DFT results

## HgAg2GeTe4 (#82)
HSE06 hybrid DFT results
calculated least direct gap: 0.55 eV
calculated band gap with spin-orbit coupling: 0.28 eV

## MoBr2Cl2 (Immm)
HSE06 hybrid DFT results
calculated least direct gap: 0.84 eV